Computed values

[r2SCAN shifted to the HSE06 gap] LiGaGe-type LiSbZn: RI at 589 nm (polarization ⊥ c) = 4.44, n (E ∥ c, λ = 589 nm) = 4.68
[r2SCAN shifted to the HSE06 gap+SOC] F₆HgIrTl in P3̄1c, no. 163: RI at 589 nm (polarization ⊥ c) = 2.87, n (E ∥ c, λ = 589 nm) = 1.79
[r2SCAN shifted to the HSE06 gap+SOC] Bi₂K₈Te in Immm, no. 71: a-axis refractive index at 589 nm = 2.55, refractive index for 589 nm light polarised parallel to the b-axis = 2.85, n (E ∥ c, λ = 589 nm) = 2.81
[r2SCAN shifted to the HSE06 gap] CuO₃Ta in Pnma, no. 62: a-axis refractive index at 589 nm = 2.98, refractive index for 589 nm light polarised parallel to the b-axis = 2.81, n (E ∥ c, λ = 589 nm) = 3.01
[r2SCAN shifted to the HSE06 gap] B₃Cd₄GdO₁₀ in Cm, no. 8: n (λ = 589 nm, E at 12° to c) = 1.85, refractive index for 589 nm light polarised parallel to the b-axis = 1.88, n(589 nm) at 22° from the a axis = 1.91
[r2SCAN shifted to the HSE06 gap] HfMn₂Se₄ in P4₁22, no. 91: RI at 589 nm (polarization ⊥ c) = 3.31, n (E ∥ c, λ = 589 nm) = 3.29
[r2SCAN+rVV10 shifted to the HSE06 gap] Sr3PbTe4 in Pmmm: a-axis refractive index at 589 nm = 3.01, refractive index for 589 nm light polarised parallel to the b-axis = 4.02, n (E ∥ c, λ = 589 nm) = 2.96
[r2SCAN+rVV10 shifted to the HSE06 gap] Tl2TiBr2Cl4 in C2/m: n (λ = 589 nm, E at 11° to c) = 2.36, refractive index for 589 nm light polarised parallel to the b-axis = 2.36, n(589 nm) at 45° from the a axis = 2.37
[r2SCAN+rVV10 shifted to the HSE06 gap] C₅H₉ErN₂O₈ in C222₁, no. 20: a-axis refractive index at 589 nm = 1.62, refractive index for 589 nm light polarised parallel to the b-axis = 1.64, n (E ∥ c, λ = 589 nm) = 1.58
[r2SCAN+rVV10 shifted to the HSE06 gap] RbPaH2Cl8 in P-1: index of refraction at 16° to the b-axis for a wavelength of 589 nm = 1.75, n (λ = 589 nm, E at 36° to c) = 1.78, n(589 nm) at 35° from the a axis = 1.82
[r2SCAN shifted to the HSE06 gap] CaCuS₃Y in Pnma, no. 62: a-axis refractive index at 589 nm = 2.81, refractive index for 589 nm light polarised parallel to the b-axis = 2.76, n (E ∥ c, λ = 589 nm) = 2.87
[r2SCAN+rVV10 shifted to the HSE06 gap] C₁₆H₁₀FNOS in P1̄, no. 2: index of refraction at 39° to the b-axis for a wavelength of 589 nm = 1.60, n (λ = 589 nm, E at 37° to c) = 1.94, index of refraction at 51° to the b-axis for a wavelength of 589 nm = 2.31